First-principles data

compound	case	theory	remark	In 1s binding energy shift in the initial-state approximation, relative to the In mean in the pristine film [eV]	initial-state indium 1s core-electron binding energy minus that of the same atom without the defect [eV]
amorphous InGaZnO_x (In/Ga/Zn molar ratio 2/2/1)	In atom (bonded to 6 O; 3.36 Å from the defect) at interstitial H (charge -1; as H on metal; nearest metals Ga at 1.6 Å, In at 2.5 Å, Zn at 3.3 Å, Zn at 3.3 Å and In at 3.3 Å)	DFT (r2SCAN)	not checked against measurements; a learned potential made the glass; usually not the lowest form at this charge; without the cell's charged background, about 0.2 eV higher per unit of positive charge; with the core hole its sign may differ	-0.34	-0.05
amorphous phase of InGaZnO4 (270 K/ps quench)	In atom (bonded to 6 O; 2.70 Å from the defect) at interstitial H (charge +1; as a hydroxyl; nearest metals In at 2.5 Å, Zn at 2.5 Å, Zn at 2.7 Å, Zn at 2.7 Å and In at 2.7 Å)	DFT (r2SCAN)	not checked against measurements; a learned potential made the glass; without the cell's charged background, about 0.2 eV higher per unit of positive charge; with the core hole its sign may differ	0.59	0.30
a-InZnO (In:Zn = 2:1)	In atom (bonded to 5 O; 2.84 Å from the defect) at an O vacancy (charge 0; the missing O was bonded to 3 In; nearest metals In at 1.7 Å, In at 1.8 Å, In at 2.8 Å, In at 3.3 Å and In at 3.7 Å)	DFT (r2SCAN)	not checked against measurements; a learned potential made the glass; with the core hole its sign may differ	0.05	0.18
amorphous In-Ga-Zn oxide (In:Ga:Zn = 2:1:1)	In atom (bonded to 5 O; to 6 O without the defect; 2.41 Å from the defect) at an O vacancy (charge +2; the missing O was bonded to 2 In and 1 Zn; nearest metals In at 2.2 Å, Zn at 2.4 Å, In at 2.4 Å, In at 3.1 Å and Zn at 3.2 Å)	DFT (r2SCAN)	not checked against measurements; a learned potential made the glass; without the cell's charged background, about 0.2 eV higher per unit of positive charge; with the core hole its sign may differ	-0.07	0.19
a-InGaO (In:Ga = 2:1)	In atom (bonded to 5 O; 3.10 Å from the defect) at interstitial H (charge +1; as a hydroxyl; nearest metals Ga at 2.5 Å, Ga at 2.6 Å, In at 2.7 Å, In at 2.8 Å and In at 2.9 Å)	DFT (r2SCAN)	not checked against measurements; a learned potential made the glass; without the cell's charged background, about 0.2 eV higher per unit of positive charge; with the core hole its sign may differ	0.04	-0.02
amorphous In-Ga-Zn oxide (In:Ga:Zn = 1:1:4)	In atom (with a share of the trapped electrons; neighbours O at 2.08, 2.13 and 2.14 Å; nearest metal In at 2.66 Å; 4.4 Å from the defect) at interstitial H (charge -1; as a hydroxyl; nearest metals Zn at 2.2 Å, Zn at 2.3 Å, In at 2.5 Å, Zn at 2.7 Å and Zn at 2.9 Å)	DFT (r2SCAN)	not checked against measurements; a learned potential made the glass; metals trap two of the electrons, and in HSE06 such forms are almost never as stable as charge +1; includes a lasting rearrangement of the glass; without the cell's charged background, about 0.2 eV higher per unit of positive charge; with the core hole its sign may differ	0.15	0.01
amorphous In2O3	In atom (bonded to 5 O; 3.44 Å from the defect) at interstitial H (charge -1; as H on metal; nearest metals In at 1.8 Å, In at 1.9 Å, In at 3.2 Å, In at 3.3 Å and In at 3.4 Å)	DFT (r2SCAN)	not checked against measurements; a learned potential made the glass; usually not the lowest form at this charge; includes a lasting rearrangement of the glass; without the cell's charged background, about 0.2 eV higher per unit of positive charge; with the core hole its sign may differ	0.32	0.27
a-InZnO (In:Zn = 1:1)	In atom (bonded to 6 O; to 5 O without the defect; 2.91 Å from the defect) at an O vacancy (charge +2; the missing O was bonded to 2 In and 1 Zn; nearest metals In at 2.1 Å, Zn at 2.2 Å, In at 2.3 Å, Zn at 2.9 Å and In at 2.9 Å)	DFT (r2SCAN)	not checked against measurements; a learned potential made the glass; without the cell's charged background, about 0.2 eV higher per unit of positive charge; with the core hole its sign may differ	0.07	-0.06
amorphous In-Ga-Zn oxide (In:Ga:Zn = 4:1:1)	In atom (bonded to 6 O; 2.56 Å from the defect) at interstitial H (charge -1; as a hydroxyl; nearest metals In at 2.3 Å, Zn at 2.4 Å, In at 2.6 Å, In at 2.7 Å and In at 3.4 Å)	DFT (r2SCAN)	not checked against measurements; a learned potential made the glass; it may ionize in a larger cell; metals trap two of the electrons, and in HSE06 such forms are almost never as stable as charge +1; includes a lasting rearrangement of the glass; without the cell's charged background, about 0.2 eV higher per unit of positive charge; with the core hole its sign may differ	-0.02	-0.16
amorphous In-Ga-Zn oxide (In:Ga:Zn = 3:1:2)	In atom (bonded to 5 O; to 6 O without the defect; 2.35 Å from the defect) at an O vacancy (charge +2; the missing O was bonded to 3 In and 1 Zn; nearest metals In at 2.4 Å, In at 2.4 Å, In at 2.4 Å, Zn at 2.9 Å and In at 3.2 Å)	DFT (r2SCAN)	not checked against measurements; a learned potential made the glass; without the cell's charged background, about 0.2 eV higher per unit of positive charge; with the core hole its sign may differ	0.38	0.46
amorphous In-Zn oxide (In:Zn = 5:1)	In atom (bonded to 5 O; 3.69 Å from the defect) at an O vacancy holding one H (charge +1; as H on metal; the missing O was bonded to 3 In and 1 Zn; nearest metals In at 2.0 Å, Zn at 2.5 Å, In at 2.6 Å, In at 2.8 Å and In at 3.0 Å)	DFT (r2SCAN)	not checked against measurements; a learned potential made the glass; without the cell's charged background, about 0.2 eV higher per unit of positive charge; with the core hole its sign may differ	0.20	0.18
amorphous InGaZnO_x (In/Ga/Zn molar ratio 1/1/2)	In atom (bonded to 5 O; 3.47 Å from the defect) at an O vacancy holding one H (charge +1; as H on metal; the missing O was bonded to 1 In and 2 Zn; nearest metals Zn at 1.8 Å, Zn at 1.9 Å, In at 2.8 Å, Zn at 2.8 Å and Zn at 3.3 Å)	DFT (r2SCAN)	not checked against measurements; a learned potential made the glass; without the cell's charged background, about 0.2 eV higher per unit of positive charge; with the core hole its sign may differ	0.22	0.14